Calculated properties

reaction Ti(CH3)2Cp2* → Ti(CH3)Cp2* + CH3* on N/Ti-terminated TiN(100); RPBE//rev-vdW-DF2 (remark: the barrier may be too low, as DFT didn't follow the whole path; the reactant is unbound in this method, so this means little; the top lies below the separated reactants or products); activation energy from the adsorbed reactant: 0.28 eV
Zn–Te oxidation by Br2(aq) in ZnTe modeled as the Zn(OH)(H2O)2-TeH cluster, 3 further explicit waters, etchant at 1 mol/L, multistep oxidation; PBE0-D3(BJ)/SMD//B3LYP-D4 (remark: this method missed its lab check; a structure keeps a stray imaginary mode; includes the metal's uptake of water; the metal may hold too few waters); relative Gibbs energy of the post-reaction complex (25 °C, separated reactants as zero): -199.4 kJ mol⁻¹
reaction of In(NH2)2(NH3)(NHIn(NH2)2(NH3)) with HF in water to yield InF(NH2)2(NH3) and In(NH2)3(NH3), undissociated molecules at 1 mol/L in pure water, no explicit solvent; LC-ωPBE-D3(BJ)/SMD//B3LYP-D4 (remark: checked against only a few measurements; the continuum hydrates HF too weakly); reaction free energy at 25 °C: -74.6 kJ mol⁻¹
an O vacancy holding one H in amorphous In-Sn oxide (In:Sn = 1:1); hybrid DFT (HSE06) (remark: a learned potential made the glass; not checked against measurements; the RPA puts such levels lower in energy; some of its traps are shallow in r2SCAN, and may ionise in a larger cell; leaves out sites that trap nothing; at some sites another trap is over 1 eV lower); standard deviation of the (+1/-1) charge transition level over sites: 0.47 eV; site-to-site standard deviation of the +1/-1 thermodynamic transition level, allowing any energy-lowering hop in each charge state: 0.41 eV
single Fe adatom at a type-A step edge (square microfacet) of Au(111); transition-state theory on r²SCAN+rVV10 (remark: this method missed its lab check on barriers; the adatom is metastable, as it's lower once it enters or rearranges the surface); k_terrace per path for hopping (T = 25 °C): 4.6e+10 s⁻¹; k_terrace per path for hopping (T = 100 °C): 9.8e+10 s⁻¹
gas-phase ion-pair formation e⁻ + YH(OEt)2 → Y(OEt)2⁺ + H⁻ + e⁻; CCSD(T)//ωB97X-D3(BJ) (remark: not checked against measurements); thermodynamic threshold (T = 0 K): 7.63 eV
interfacial Zn at coincident Mo(110)/Ti(0001), one solute atom per 1.05 nm², matched at 15:14 surface cells, rotated by 0.4°, Ti strained by 1.4% and -0.6%; DFT (PBEsol) (remark: the same calculation in r2SCAN missed its lab check; an idealized interface, with no sites tried inside the Ti; the partner has distorted; may depend strongly on the coverage); change in ideal work of separation per segregant atom, Rice-Wang thermodynamic model, segregant on the Mo fracture surface (negative if embrittling): 0.33 eV
MoN (Pnma), interstitial Cl, most stable site, Cl taken from Cl2 gas; PBEsol on rescaled r²SCAN geometries (remark: not checked against measurements; the defect's cell may have distorted, which slightly raises its energy; the small cell strains the interstitial, raising its energy); E_sol (no ZPE): 5.85 eV; E_sol incl. r2SCAN ZPE: 5.90 eV
(10-10) surface of GaN with one NH2 bonded to each outermost gallium atom and one H to each outermost nitrogen atom, etch step *Ga + *NH2 + HF(g) + H2O(g) → *Ga-F + H2O(g) + NH3(g) (HF turning NH2 into NH3, with H2O as the proton's relay), 0.99 nm² cell; r²SCAN+rVV10; final-state length of the newly formed Ga–F bond: 1.82 angstrom
W (Im-3m, no. 229), pair of substitutional aluminum (replacing tungsten) and interstitial oxygen atoms, 108-site supercell, 1.76 Å apart, sharing no host neighbours, O beside 5 W; DFT (r2SCAN) (remark: not checked against measurements; the interaction reaches far, so further shells and periodic images may matter); pair binding energy (positive when binding is favorable): 1.541 eV
amorphous In-Ga oxide (In:Ga = 3:1), In atom (bonded to 4 O; 3.88 Å from the defect) at interstitial H (charge +1; as a hydroxyl; nearest metals Ga at 2.5 Å, In at 2.6 Å, In at 2.9 Å, In at 3.0 Å and In at 3.1 Å); LAK on r²SCAN geometries (remark: such values missed their lab check, which had only other elements; a learned potential made the glass); ¹¹⁵In nuclear quadrupole coupling constant (C_Q): -244 MHz
gaseous ZnEt(NHtBu), name: (tert-butylamido)(ethyl)zinc; G0W0@ωB97X-D3(BJ)//ωB97X-D3(BJ); binding energy of occupied level 1, counted from the highest, with levels of like energy grouped: 8.0 eV